Computed values

With r²SCAN+rVV10, we obtain for VAlO3 (P63/mmc) (remark: doubtful: it includes the strain energy of another functional's geometry) a ΔE$_f$ of -3.02 eV/atom.
Calculations on NaSbO2 (C2/c) with MACE-MPA-0 (machine-learned potential) yield a ΔE$_f$ of -1.65 eV/atom.
With r2SCAN, we obtain for In7As3Bi4 (R3m) a ΔE$_f$ of -0.16 eV/atom.
Calculations on Sn5Se6 (C2/m) with OFR2 (remark: doubtful: it includes the strain energy of another functional's geometry) yield a ΔE$_f$ of -0.40 eV/atom.
With LDA, we obtain for trigonal Ta$_2$TiSi$_3$C$_6$ (P3m1) (remark: doubtful: it includes the strain energy of another functional's geometry) a ΔE$_f$ of 0.02 eV/atom.
With vdW-DF-C09, we obtain for monoclinic C$_2$H$_6$Se$_6$ (P2$_1$/c) (remark: doubtful: it includes the strain energy of another functional's geometry) a ΔE$_f$ of 0.27 eV/atom.
With r2SCAN, we obtain for hexagonal BS (P6$_3$/mmc) (remark: doubtful: it includes the strain energy of another functional's geometry) a ΔE$_f$ of 0.95 eV/atom.
With PET-OMat-S (machine-learned potential), we obtain for tetragonal Ni$_9$InSn$_2$ (P4/mmm) a ΔE$_f$ of -0.14 eV/atom.
With RPA@r²SCAN, we obtain for trigonal AsS$_2$ (P-3m1) (remark: doubtful: it includes the strain energy of another functional's geometry) a ΔE$_f$ of -0.05 eV/atom.
With r2SCAN, we obtain for tetragonal Zr$_2$Fe$_2$GeSb (I-42d) a ΔE$_f$ of -0.36 eV/atom.
With r²SCAN+SOC, we obtain for rhombohedral Sn$_3$ZnS$_4$ (R-3m) (remark: doubtful: it includes the strain energy of another functional's geometry) a ΔE$_f$ of -0.42 eV/atom.
With PET-MAD-S 1.6+D3(BJ) (machine-learned potential), we obtain for cubic ScGaBr$_6$ (Fm-3m) a ΔE$_f$ of -1.33 eV/atom.
Calculations on monoclinic Ba$_3$Ag$_2$Sb$_4$ (C2/m) with HSE06 yield a ΔE$_f$ of -0.83 eV/atom.
With r2SCAN, we obtain for tetragonal Ni$_3$Pd (I4/mmm) (ferromagnetically ordered) (remark: doubtful: it includes the strain energy of another functional's geometry) a ΔE$_f$ of 0.03 eV/atom.
With OFR2, we obtain for Ni5InP (P4/mmm) a ΔE$_f$ of -0.34 eV/atom.
Calculations on orthorhombic La$_2$NiLiSi$_4$ (Amm2) with r2SCAN yield a ΔE$_f$ of -0.71 eV/atom.
Calculations on rhombohedral LaClAt$_2$ (R3m) with PET-MAD-S 1.6+D3(BJ) (machine-learned potential) yield a ΔE$_f$ of -1.93 eV/atom.
With AM05, we obtain for orthorhombic Y$_2$FeC (Immm) (ferromagnetically ordered) a ΔE$_f$ of -0.22 eV/atom.
With rev-vdW-DF2, we obtain for hexagonal WTiS$_4$ (P-6m2) a ΔE$_f$ of -1.13 eV/atom.
Calculations on rhombohedral In$_3$GaBSb$_5$ (R3m) with r2SCAN yield a ΔE$_f$ of 0.04 eV/atom.
With PET-OMAD-S+D3(BJ) (machine-learned potential), we obtain for monoclinic Bi$_7$SbTe$_{12}$ (Pm) a ΔE$_f$ of -0.17 eV/atom.
With AM05, we obtain for trigonal MgCd$_5$S$_4$Te$_2$ (P3m1) a ΔE$_f$ of -0.57 eV/atom.
Calculations on monoclinic Pt$_2$NiAg$_3$ (C2/m) with HSE06 yield a ΔE$_f$ of 0.05 eV/atom.
Calculations on orthorhombic Pd$_5$Zn$_3$ (Cmmm) with MACE-MPA-0 (machine-learned potential) yield a ΔE$_f$ of -0.47 eV/atom.
Calculations on hexagonal LiBiO$_2$ (P6$_3$/mmc) with PBEsol yield a ΔE$_f$ of -1.37 eV/atom.
With OFR2, we obtain for orthorhombic SiP (Cmc2$_1$) (remark: doubtful: it includes the strain energy of another functional's geometry) a ΔE$_f$ of -0.15 eV/atom. Measurements on it find a formation enthalpy of -62 kJ/mol (298 K, relative to white phosphorus).
Calculations on orthorhombic Ga$_3$AlNAs$_3$ (Pmm2) with PET-OMat-S (machine-learned potential) yield a ΔE$_f$ of -0.29 eV/atom.
With rVV10, we obtain for C5H5NSe3 (P-1) a ΔE$_f$ of 0.14 eV/atom.
With r2SCAN, we obtain for orthorhombic CrAl$_2$ (Pnma) (ferromagnetically ordered) a ΔE$_f$ of -0.11 eV/atom.
With r2SCAN, we obtain for LiNbIrGa (F-43m) a ΔE$_f$ of -0.67 eV/atom.
With HSE06, we obtain for orthorhombic Ga$_3$Al$_4$As$_6$Sb (Imm2) a ΔE$_f$ of -0.51 eV/atom.
Calculations on tetragonal RhPdNi$_2$Ge$_2$ (P4mm) with vdW-DF-cx (remark: doubtful: it includes the strain energy of another functional's geometry) yield a ΔE$_f$ of -0.42 eV/atom.